{"formula": "(111)-oriented CoCu3 surface", "sg": "Pm-3m", "case": "8.2 Å thick film", "xc": "revPBE", "remark": "doubtful: it includes the strain energy of another functional's geometry", "surface energy [J/m2]": 1.62}
{"formula": "(10-10)-oriented Sc2Pb surface", "sg": "P63/mmc", "case": "4.4 Å thick film", "xc": "PBE", "surface energy [J/m2]": 1.03}
{"formula": "(100)-oriented AgCu2Sn surface", "sg": "Pmmn", "case": "8.8 Å thick film", "xc": "PW91", "remark": "doubtful: it includes the strain energy of another functional's geometry", "surface energy [J/m2]": 0.79}
{"formula": "(10-10)-oriented hcp cobalt surface", "case": "6.5 Å thick film", "xc": "EAM (force field)", "surface energy [J/m2]": 2.44, "measured": "Co (β (HCP), P63/mmc): mean surface energy 2.1 J/m²"}
{"formula": "(100)-oriented FeB-type titanium monosilicide surface", "sg": "Pnma", "case": "9.8 Å thick film", "xc": "PBE", "surface energy [J/m2]": 2.32}
{"formula": "(110)-oriented HfZrN2 surface", "sg": "P4/mmm", "case": "9.0 Å thick film", "xc": "PBEsol", "surface energy [J/m2]": 1.74}
{"formula": "(11-20)-oriented HgZnSSe surface", "sg": "R3m", "case": "6.1 Å thick film", "xc": "MACE-MPA-0 (machine-learned potential)", "surface energy [J/m2]": 0.25}
{"formula": "(100)-oriented Fe3Ni2 surface", "sg": "C2/m", "case": "11.6 Å thick film", "xc": "PET-OMat-S (machine-learned potential)", "surface energy [J/m2]": 2.17}
{"formula": "MnCoPdNi", "sg": "Pmm2", "case": "(110) surface, 8.5 Å film", "xc": "BLYP", "remark": "doubtful: it includes the strain energy of another functional's geometry", "surface energy [J/m2]": 1.26}
{"formula": "chalcopyrite CuAlS2", "sg": "I-42d", "case": "(110) surface, 5.7 Å film", "xc": "r2SCAN+D3(BJ)", "remark": "doubtful: it includes the strain energy of another functional's geometry", "surface energy [J/m2]": 0.76}
{"formula": "(10-10)-oriented CoNi2Al3 surface", "sg": "P-3m1", "case": "3.5 Å thick film", "xc": "PBEsol", "surface energy [J/m2]": 2.30}
{"formula": "(100)-oriented Hf4ZrC5 surface", "sg": "C2/m", "case": "4.7 Å thick film", "xc": "PBEsol", "surface energy [J/m2]": 4.35}
{"formula": "(11-20)-oriented delafossite PdCoO2 surface", "sg": "R-3m", "case": "7.0 Å thick film", "xc": "LDA", "surface energy [J/m2]": 2.02}
{"formula": "(100)-oriented alpha-cristobalite silicon dioxide surface", "case": "5.1 Å thick film", "xc": "Vashishta (force field)", "surface energy [J/m2]": 0.44, "measured": "SiO2 (phase not stated): mean surface energy 0.3 J/m²"}
{"formula": "InGaNAs", "sg": "R3m", "case": "(11-20) surface, 7.1 Å film", "xc": "RPBE", "remark": "doubtful: it includes the strain energy of another functional's geometry", "surface energy [J/m2]": -0.30}
{"formula": "(010)-oriented Ba2Bi3 surface", "sg": "Immm", "case": "7.8 Å thick film", "xc": "PET-OMat-S (machine-learned potential)", "surface energy [J/m2]": 0.37}